compound	case	functional	remark	thermodynamic threshold energy at 0 K [eV]
gas-phase dissociative electron attachment e⁻ + RuCpMe(CO)2 → RuCp(CO)2⁻ + CH3	-	r²SCAN-D4//ωB97X-D3(BJ)	not checked against measurements	0.31
the gas-phase dissociative ionization e⁻ + CF3SO3H → CF3SO3 + H⁺ + 2 e⁻	parent molecule: trifluoromethanesulfonic acid	CCSD(T)//ωB97X-D3(BJ)	not checked against measurements	18.31
gas-phase dissociative ionization e⁻ + Ge(OH)(Me-amd) → Ge(Me-amd) + OH⁺ + 2 e⁻	Me-amd: N,N'-dimethylacetamidinato	PBE0-D3(BJ)//ωB97X-D3(BJ)	not checked against measurements	16.94
the gas-phase dissociative electron attachment e⁻ + PMe2(NCO) → PMe(NCO) + CH3⁻	-	B2GP-PLYP-D3(BJ)//ωB97X-D3(BJ)	not checked against measurements	3.00
electron-impact fragmentation of SbHBr gas into the cation SbBr⁺ and the atomic anion H⁻	-	r²SCAN-D4//ωB97X-D3(BJ)	not checked against measurements	10.10
gas-phase dissociative electron attachment e⁻ + GeH2(NMe2)2 → GeH2(NMe2) + NMe2⁻	-	B2GP-PLYP-D3(BJ)//ωB97X-D3(BJ)	not checked against measurements	2.57
the gas-phase dissociative electron attachment e⁻ + Ge(O)Me → GeO + CH3⁻	-	ωB97M-V//ωB97X-D3(BJ)	not checked against measurements	0.46
gas-phase dissociative electron attachment e⁻ + MeNHNH2 → CH3NHNH + H⁻	parent molecule: methylhydrazine	CCSD(T)//ωB97X-D3(BJ)	not checked against measurements	2.71
the gas-phase dissociative electron attachment e⁻ + GeMe3(SiMe3) → GeMe2(SiMe3) + CH3⁻	-	PBE0-D3(BJ)//ωB97X-D3(BJ)	not checked against measurements	3.25
gas-phase electron–PFBr collision process yielding the PBr⁺ fragment ion, a neutral F atom and 2 free electrons	-	B2GP-PLYP-D3(BJ)//ωB97X-D3(BJ)	not checked against measurements	13.66
the gas-phase ion-pair formation e⁻ + AlCl(OiPr) → AlCl⁻ + OiPr⁺ (rearranged) + e⁻	-	PBE0-D3(BJ)//ωB97X-D3(BJ)	not checked against measurements	8.22
the gas-phase ion-pair formation e⁻ + RuCl4 → RuCl3⁺ + Cl⁻ + e⁻	-	ωB97M-V//ωB97X-D3(BJ)	not checked against measurements; a ground state's spin is unsure	8.51
the gas-phase dissociative electron attachment e⁻ + Zn(allyl)2 → Zn(allyl) + allyl⁻	-	PBE0-D3(BJ)//ωB97X-D3(BJ)	not checked against measurements	1.79
gas-phase dissociative ionization e⁻ + Rh(PMe3) → Rh + PMe3⁺ + 2 e⁻	-	r²SCAN-D4//ωB97X-D3(BJ)	not checked against measurements; a ground state's spin is unsure; an atom's spin-orbit lowering may be too small	9.79
SiCl + H⁻ channel of DEA to gaseous SiHCl	-	PBE0-D3(BJ)//ωB97X-D3(BJ)	not checked against measurements	2.36
gas-phase dissociative ionization e⁻ + Ni(MeCp)H → NiH + MeCp⁺ + 2 e⁻	-	B2GP-PLYP-D3(BJ)//ωB97X-D3(BJ)	not checked against measurements; spin-contaminated; a ground state's spin is unsure	10.95
dissociative ionization of gaseous Al(OAc)2 by electron impact to give Al(OAc), rearranged OAc⁺ and 2 outgoing electrons	-	r²SCAN-D4//ωB97X-D3(BJ)	not checked against measurements	11.90
gas-phase dissociative electron attachment e⁻ + Mo(MeCp)(CO)2(NO) → Mo(CO)2(NO) + MeCp⁻	-	ωB97M-V//ωB97X-D3(BJ)	not checked against measurements; the double hybrid and the other functionals disagree	3.49
the gas-phase dissociative electron attachment e⁻ + SeF5 → SeF4⁻ + F	-	CCSD(T)//ωB97X-D3(BJ)	not checked against measurements	-0.90
the gas-phase dissociative ionization e⁻ + CuCp(NMe3) → CuCp + NMe3⁺ + 2 e⁻	-	ωB97M-V//ωB97X-D3(BJ)	not checked against measurements	9.24
gas-phase dissociative ionization e⁻ + Au(PMe3) → Au⁺ + PMe3 + 2 e⁻	-	r²SCAN-D4//ωB97X-D3(BJ)	not checked against measurements	11.33
ion-pair production in the gas phase (e + Rh(SiH3)(CO)2 → CO⁺ + Rh(SiH3)(CO)⁻ + e)	-	CCSD(T)//ωB97X-D3(BJ)	not checked against measurements	14.12
the gas-phase dissociative ionization e⁻ + ZrCl2Br2 → ZrClBr2 + Cl⁺ + 2 e⁻	-	ωB97M-V//ωB97X-D3(BJ)	not checked against measurements	17.82
gas-phase dissociative electron attachment e⁻ + Ni(OH)(acac) → Ni(acac)⁻ + OH	acac: acetylacetonato	PBE0-D3(BJ)//ωB97X-D3(BJ)	not checked against measurements	3.15
dissociative electron ionisation of an isolated Si(CF3)Cl2 molecule into SiCl2⁺, neutral CF3 and 2 outgoing electrons	-	CCSD(T)//ωB97X-D3(BJ)	not checked against measurements	11.32
the gas-phase dissociative electron attachment e⁻ + NbOF3 → NbF3⁻ + O	-	PBE0-D3(BJ)//ωB97X-D3(BJ)	not checked against measurements; a ground state's spin is unsure	6.64
the gas-phase dissociative electron attachment e⁻ + TaO2I → TaOI⁻ + O	-	r²SCAN-D4//ωB97X-D3(BJ)	not checked against measurements	5.25
the gas-phase dissociative ionization e⁻ + MoF3(NH2) → MoF3⁺ + NH2 + 2 e⁻	-	B2GP-PLYP-D3(BJ)//ωB97X-D3(BJ)	not checked against measurements	12.42
GeHCl2 + F⁻ channel of DEA to gaseous GeHFCl2	-	ωB97M-V//ωB97X-D3(BJ)	not checked against measurements	1.91
gas-phase electron–CI2 collision process yielding the CI⁺ fragment ion, a neutral I atom and 2 free electrons	-	r²SCAN-D4//ωB97X-D3(BJ)	-	10.86
gas-phase dissociative ionization e⁻ + GaH2(OEt) → GaH(OEt) + H⁺ + 2 e⁻	-	CCSD(T)//ωB97X-D3(BJ)	not checked against measurements	17.01
gas-phase electron–RuH(CO)2 collision process yielding the Ru(CO)2⁺ fragment ion, a neutral H atom and 2 free electrons	-	ωB97M-V//ωB97X-D3(BJ)	not checked against measurements	10.02